With rev-vdW-DF2, we obtain for detachment of acac from SiH2 in SiH2OC(CH3)(CHC(CH3)(O))* on Ir(100), with both fragments remaining adsorbed (acac: acetylacetonate) (remark: this method missed its lab check; the saddle is mainly another motion than the bond's breaking; further bonds break past the saddle) an activation barrier from the adsorbed reactant of 0.22 eV.
Calculations on Zr on In's site next to interstitial O in bixbyite In2O3 (Ia-3) (charge -1, C1 symmetry, local vibrational mode: the highest of 5) with r²SCAN yield a share of the mode's kinetic energy (on a nearby O) of 0.02 and an angle of the motion from a ⟨111⟩ direction (for the defect's O) of 17 degrees.